Computed values

amorphous GaZnO_x (Ga/Zn = 1/5), Zn atom (bonded to 4 O; 3.14 Å from the defect) at interstitial H (charge -1; as a hydroxyl; nearest metals Zn at 2.4 Å, Zn at 2.5 Å, Zn at 2.6 Å, Zn at 2.6 Å and Zn at 2.8 Å); DFT-r2SCAN (remark: such values missed their lab check; a learned potential made the glass; it may ionize in a larger cell; metals trap two of the electrons, and in HSE06 such forms are almost never as stable as charge +1; includes a lasting rearrangement of the glass; the sign means little, as η is near 1); C_Q(⁶⁷Zn): -15.3 MHz; quadrupolar asymmetry: 0.99
amorphous Ga-Zn oxide (Ga:Zn = 1:2), Zn atom (bonded to 5 O; 2.77 Å from the defect) at interstitial H (charge +1; as a hydroxyl; nearest metals Zn at 2.3 Å, Zn at 2.5 Å, Ga at 2.6 Å, Zn at 2.8 Å and Zn at 2.9 Å); LAK on r²SCAN geometries (remark: such values missed their lab check; a learned potential made the glass); C_Q(⁶⁷Zn): -24.9 MHz